DFT results

4H-SiC (space group P63mc), Cl on C's site next to vanadium (V, which isn't a vacancy) on Si's site, 4H polytype, charge +2, spin 1, on the quasi-cubic site of C and the quasi-cubic site of Si, about C3v symmetry, nucleus: C with 3 Si at 1.84 to 1.85 Å and 1 V at 1.98 Å, 1.98 Å from the atom with the most spin, mean of 3 alike by r2SCAN on HSE06 geometries (remark: in a test radical the isotropic part was over 25% off the all-electron value) -> isotropic ¹³C hyperfine coupling constant -8.74 MHz, b(¹³C) (where A∥ = a + 2b) 1.84 MHz
diamond (carbon), substitutional Ag atom, charge +1, spin 1, about C3v symmetry, nucleus: C with 3 C at 1.50 Å and 1 Ag at 1.90 Å, 3.03 Å from the atom with the most spin by PBEsol on HSE06 geometries -> isotropic ¹³C hyperfine coupling constant -1.87 MHz, b(¹³C) (where A∥ = a + 2b) -1.17 MHz, spin density integrated over the atom's Voronoi cell -0.006 electrons